Calculated properties

Formula, Space group, Case, Functional, Remark, Result, experiment
Sr2CrO2Cl2, #139, -, r2SCAN, not the ground state; doubtful, CBM effective mass 0.75 m_0, -
ZnAl2TiO6, #146, -, LDA, -, harmonic mean of the directional hole effective masses 1.562 m_0, -
Zr3Rh2PdAl3, #189, -, r2SCAN, -, V/N 17 Å³/atom, -
cubic perovskite SrFeO3, Pm-3m, -, HSE12, -, average DOS within approximately ±0.2 eV of the Fermi level 0.072 states/eV per atom; DOS spin polarization near E_F 100 %; maximum spin magnetic moment on a single atom 3.740 μ_B, "ordered moment 2.7 μB (perovskite, for Fe, 77 K, helical spin structure)"
ordered Cs0.5Na0.5GeF3, #6, -, PBE0-1/3+SOC, without LO-TO splitting, highest optical phonon frequency at Γ 580 cm-1, -
GeSn2Te3, #164, -, r2SCAN0, -, calculated minimum vertical band gap 0.916 eV, -
Be4SeTe3, P-4m2, -, PBEsol, -, "lowest Γ-point phonon frequency excluding acoustic modes (imaginary reported as negative) 75.99 cm-1; mean clamped-ion dielectric constant 7.270; direction-averaged lattice contribution to the thermal conductivity at 300 K 44.93 W/m-K; lattice thermal conductivity κ_⊥ (normal to c) at 300 K 49.27 W/m-K; κ_L,c(300 K) 36.26 W/m-K; κ_l,avg (300 K, no isotope scattering) 66.30 W/m-K", -
MgSiPSb, I212121, on the lattice of MgSiPAs, PBEsol, without LO-TO splitting, highest optical phonon frequency at Γ 508 cm-1, -
Mg2YSi2, P4/mmm, +1.6% biaxial strain in the (001) plane, PET-OMAD-S (machine-learned potential), without LO-TO splitting, highest optical phonon frequency at Γ 476 cm-1, -
Pt2AgGa2, #164, -, HSE06, without LO-TO splitting, highest optical phonon frequency at Γ 207 cm-1, -
TlNO3, R3m, -, PBEsol, -, E_form -0.7 eV/atom, TlNO3 (Pnma): formation enthalpy -58.2 kcal/mol (298 K)
LiLuC, F-43m, -, LDA, -, calculated minimum vertical band gap 0.768 eV, -